Computed values

At the rev-vdW-DF2 level, an InN(11-20) slab (film thickness 7.0 Å) (remark: doubtful: it includes the strain energy of another functional's geometry) shows an E_surf of 1.6 J/m^2.
According to GGA-PBEsol, a rhombohedral RuW(11-20) slab (#166) (film thickness 4.1 Å) has an E_surf of 3.1 J/m^2.
At the CHGNet 0.3.0 (machine-learned potential) level, a Nb(001) slab (film thickness 8.2 Å) shows an E_surf of 2.0 J/m^2. Measurements on Nb (Im-3m) find a mean surface energy of 2.1 J/m² (high temperature, printed temperature unit doubtful).
According to GGA-PBE, a D022 Pd3Ta(100) slab (film thickness 7.9 Å) has an E_surf of 2.1 J/m^2.
According to PET-OMat-S+D3(BJ) (machine-learned potential), a tetragonal ordered Ge0.5Si0.5O2(100) slab (#113) (film thickness 6.5 Å) has an E_surf of 1.3 J/m^2.
According to rev-vdW-DF2, a trigonal NbTaC(11-20) slab (#156) (film thickness 7.8 Å) (remark: doubtful: it includes the strain energy of another functional's geometry) has an E_surf of 3.6 J/m^2.
According to GGA-PBE, a trigonal ordered InAs0.5Sb0.5(11-20) slab (#156) (film thickness 9.0 Å) has an E_surf of 0.3 J/m^2.
According to GGA-PBEsol, the (11-20) surface of Cd2AsBr (P3m1) (4.4 Å film) has an E_surf of 0.2 J/m^2.
According to PET-OMat-S+D3(BJ) (machine-learned potential), the (010) surface of InAl2AsSb2 (Cm) (8.7 Å film) has an E_surf of 0.7 J/m^2.
According to GGA-PBE, the (11-20) surface of 2H-AuAlO2 (P63/mmc) (4.4 Å film) has an E_surf of 1.2 J/m^2.
At the GGA-PBE level, a monoclinic In2O3(100) slab (#12) (film thickness 11.6 Å) (remark: doubtful: it includes the strain energy of another functional's geometry) shows an E_surf of 0.6 J/m^2.
At the PET-OMAD-S (machine-learned potential) level, a trigonal CdGeN2(11-20) slab (#156) (film thickness 6.6 Å) shows an E_surf of 0.7 J/m^2.
At the GGA-PBEsol level, a tetragonal Cu2CeGe2(100) slab (#139) (film thickness 6.2 Å) shows an E_surf of 1.6 J/m^2.
At the PET-OMat-S (machine-learned potential) level, the (010) surface of Al5P2As2Sb (Imm2) (8.1 Å film) shows an E_surf of 0.7 J/m^2.
According to GGA-PBE, an orthorhombic CoWSi(100) slab (#62) (film thickness 12.0 Å) (remark: doubtful: it includes the strain energy of another functional's geometry) has an E_surf of 3.2 J/m^2.
At the PET-OMAD-S (machine-learned potential) level, a tetragonal Sc2S2Se(100) slab (#119) (film thickness 7.6 Å) shows an E_surf of 0.5 J/m^2.
At the GGA-PBE level, a trigonal LaLi3CSe(11-20) slab (#156) (film thickness 6.1 Å) shows an E_surf of 0.7 J/m^2.
According to GGA-PBE, an orthorhombic GaNi2As(100) slab (#31) (film thickness 6.9 Å) (remark: doubtful: it includes the strain energy of another functional's geometry) has an E_surf of 1.2 J/m^2.
According to LDA, a tetragonal IrRu(110) slab (#123) (film thickness 9.6 Å) (remark: doubtful: it includes the strain energy of another functional's geometry) has an E_surf of 3.7 J/m^2.
At the LDA level, a tetragonal ordered Hg0.8Zn0.2Te(100) slab (#119) (film thickness 7.0 Å) (remark: doubtful: it includes the strain energy of another functional's geometry) shows an E_surf of 0.3 J/m^2.
At the GGA-PBEsol level, a tetragonal Fe2GdGe2(100) slab (#139) (film thickness 6.0 Å) shows an E_surf of 2.0 J/m^2.
According to GGA-PBEsol, a CuAu-type NiPt(110) slab (film thickness 9.5 Å) has an E_surf of 2.5 J/m^2.
At the PET-OMAD-S (machine-learned potential) level, the (100) surface of CuSn4AuBi4 (C2) (9.9 Å film) shows an E_surf of 0.4 J/m^2.
According to LDA, a monoclinic Al4YN5(100) slab (#12) (film thickness 13.0 Å) (remark: doubtful: it includes the strain energy of another functional's geometry) has an E_surf of 2.8 J/m^2.